Simulation summary

gas-phase reaction TaO(NMe2)3 → Ta(O)H(NMe2)2 + MeN=CH2 by ωB97M(2)//PBE0-D3(BJ) (remark: not checked against measurements) -> one-step activation enthalpy at 298 K 193.7 kJ/mol
gas-phase reaction SeH(NiPr2) → SeH(NHiPr) + propene by PBE0-D3(BJ) (remark: not checked against measurements) -> one-step activation enthalpy at 298 K 252.9 kJ/mol, activation entropy ΔS‡ at T = 298 K and p = 1 bar for a single step 2 J/(mol K)
gas-phase silylation MoH2Cp2 + SiH4 → MoH2(SiH3)Cp + CpH by r2SCAN-D4//ωB97X-D3(BJ) (remark: not checked against measurements; the saddle lies below the separated products) -> activation enthalpy ΔH‡ at 298 K for the triplet pathway from isolated reactants 189.1 kJ/mol
SiH₂Cl₂ + HCl → SiHCl₃ + H₂ (gas-phase protonolysis) by PW6B95-D3(BJ)//ωB97X-D3(BJ) (remark: the same calculation in ωB97M-V missed its lab check on activation energies) -> ΔH‡(298 K) relative to separated reactants on the singlet surface 145.1 kJ/mol
gas-phase reaction BMe2(vinyl) → BHMe2 + C2H2 by r2SCAN-D4//PBE0-D3(BJ) (remark: not checked against measurements) -> one-step activation enthalpy at 298 K 217.6 kJ/mol
the gas-phase reaction Ir(Me-amd)(cod) + NH3 → Ir(NH2)(cod) + HMe-amd, Me-amd: N,N'-dimethylacetamidinato, cod: 1,5-cyclooctadiene by PBE0-D3(BJ) (remark: not checked against measurements; the saddle lies below the separated products; the reactants first form a complex; the barrier from the reactants' complex may be much higher) -> one-step enthalpic barrier at 298 K, measured from the isolated reactants -18.0 kJ/mol, single-step activation entropy from isolated reactants at T = 298 K, p = 1 bar -180 J/(mol K)
vapor-phase reaction of the trimethylenemethane complex Ru(TMM)(CO)₂ with Si₂H₆ yielding Ru(SiH₃)₂(TMM)(CO)₂, tmm: trimethylenemethane by r2SCAN-D4//ωB97X-D3(BJ) (remark: the same calculation in ωB97M-V missed its lab check on activation energies) -> ΔH‡(298 K) relative to separated reactants on the singlet surface -26.2 kJ/mol
gas-phase reaction GeH3(OiPr) → GeH4 + Me2CO by ωB97M-V//PBE0-D3(BJ) (remark: not checked against measurements) -> one-step activation enthalpy at 298 K 255.3 kJ/mol, one-step activation free energy at 298 K and 1 bar 259 kJ/mol, one-step activation free energy at 500 K and 1 bar 261 kJ/mol, one-step activation free energy at 700 K and 1 bar 263 kJ/mol
gas-phase abstraction Pt(MeCp)(CH3)3 + NH2 → Pt(MeCp)(CH2)(CH3)2 + NH3 by PBE0-D3(BJ)//ωB97X-D3(BJ) (remark: the same calculation in ωB97M-V missed its lab check on activation energies) -> enthalpy barrier at 298 K with respect to the free reactants on the doublet potential energy surface 3.0 kJ/mol
gas-phase reaction GaBr3 + HF → GaFBr2 + HBr by PBE0-D3(BJ) (remark: not checked against measurements; the saddle lies below the separated products; the barrier from the reactants' complex may be much higher) -> one-step enthalpic barrier at 298 K, measured from the isolated reactants 19.4 kJ/mol, single-step activation entropy from isolated reactants at T = 298 K, p = 1 bar -133 J/(mol K)
vapor-phase ligand metathesis of WCl₅ with Si₂H₆ giving WHCl₄ and SiH₃SiH₂Cl by r2SCAN-D4//ωB97X-D3(BJ) (remark: not checked against measurements; strong spin-orbit coupling is left out) -> enthalpy barrier at 298 K with respect to the free reactants on the doublet potential energy surface 57.8 kJ/mol
gas-phase reaction Si(nPr)Cl3 + H2O → Si(nPr)Cl2(OH) + HCl by ωB97M-V//PBE0-D3(BJ) (remark: not checked against measurements; the barrier from the reactants' complex may be much higher) -> one-step enthalpic barrier at 298 K, measured from the isolated reactants 72.6 kJ/mol, ΔG‡ (298 K, 1 bar), one step, relative to separated reactants 120 kJ/mol, ΔG‡ (500 K, 1 bar), one step, relative to separated reactants 153 kJ/mol, ΔG‡ (700 K, 1 bar), one step, relative to separated reactants 185 kJ/mol
the gas-phase oxidative addition Ru(C2H5)Cp(CO) + SiH4 → RuH(C2H5)(SiH3)Cp(CO) by r2SCAN-D4//ωB97X-D3(BJ) (remark: the same calculation in ωB97M-V missed its lab check on activation energies; part of the path wasn't followed, so the barrier may be higher) -> ΔH‡(298 K) relative to separated reactants on the singlet surface 46.4 kJ/mol
the gas-phase reaction Hf(CH3)2Cp2 + SiH3OH → Hf(OSiH3)(CH3)Cp2 + CH4, second reactant: a molecular model of a lone silanol, in its smallest model; surface modeled: silica by PBE0-D3(BJ)//ωB97X-D3(BJ) (remark: not checked against measurements) -> ΔH‡(298 K) relative to separated reactants on the singlet surface 9.5 kJ/mol
gas-phase reaction SiBr(CH3)3 → Si(CH2)(CH3)2 + HBr by optB88-vdW//PBE0-D3(BJ) (remark: the same calculation in ωB97M-V missed its lab check on main-group barriers; the saddle lies below the separated products) -> ΔH‡(298 K), single step 267.6 kJ/mol
the gas-phase reaction Si2Cl6 + NH3 → SiCl3(NH2) + SiHCl3 by ωB97M-V//PBE0-D3(BJ) (remark: not checked against measurements; the barrier from the reactants' complex may be much higher) -> one-step enthalpic barrier at 298 K, measured from the isolated reactants 123.6 kJ/mol, ΔG‡ (298 K, 1 bar), one step, relative to separated reactants 163 kJ/mol, ΔG‡ (500 K, 1 bar), one step, relative to separated reactants 191 kJ/mol, ΔG‡ (700 K, 1 bar), one step, relative to separated reactants 218 kJ/mol
gas-phase reaction CoBr2 + H2 → CoHBr + HBr by ωB97M-V//PBE0-D3(BJ) in PySCF (remark: not checked against measurements; the saddle lies below the separated products; oxidative addition wasn't searched) -> one-step enthalpic barrier at 298 K, measured from the isolated reactants 138.2 kJ/mol
gas-phase reaction AlH2(OiPr) → AlH3 + Me2CO by ωB97M(2)//PBE0-D3(BJ) (remark: not checked against measurements; the saddle lies below the separated products) -> one-step activation enthalpy at 298 K 131.6 kJ/mol
gas-phase reaction Si(NMe2)3(NEtMe) → Si(NHMe)(NMe2)3 + C2H4 by CCSD(T)//PBE0-D3(BJ) (remark: not checked against measurements) -> one-step activation enthalpy at 298 K 282.1 kJ/mol
ligand exchange between Al(CH₃)₂Cl and SiH₃N(CH₃)₂ to give Al(N(CH₃)₂)(CH₃)Cl and SiH₃CH₃ in the gas phase by PBE0-D3(BJ)//ωB97X-D3(BJ) (remark: not checked against measurements) -> ΔH‡(298 K) relative to separated reactants on the singlet surface -5.2 kJ/mol
gas-phase reaction Si(nPr)F3 → SiHF3 + propene by CCSD(T)//PBE0-D3(BJ) (remark: not checked against measurements) -> one-step activation enthalpy at 298 K 339.3 kJ/mol
the gas-phase reaction Ge(hmds)2 + NH3 → Ge(NH2)(hmds) + SiMe3(NHSiMe3), hmds: bis(trimethylsilyl)amido by ωB97M(2)//PBE0-D3(BJ) (remark: not checked against measurements; the barrier from the reactants' complex may be much higher) -> one-step enthalpic barrier at 298 K, measured from the isolated reactants 35.9 kJ/mol
gas-phase reaction between ZrCl₄ and atomic H yielding ZrCl₃ and HCl by abstraction by PBE0-D3(BJ)//ωB97X-D3(BJ) (remark: the same calculation in ωB97M-V missed its lab check on activation energies; the saddle lies below the separated products) -> enthalpy barrier at 298 K with respect to the free reactants on the doublet potential energy surface 41.9 kJ/mol
the gas-phase silylation HfCl4 + Si2H6 → Hf(SiH3)Cl3 + SiH3Cl by r2SCAN-D4//ωB97X-D3(BJ) (remark: not checked against measurements) -> ΔH‡(298 K) relative to separated reactants on the singlet surface 149.4 kJ/mol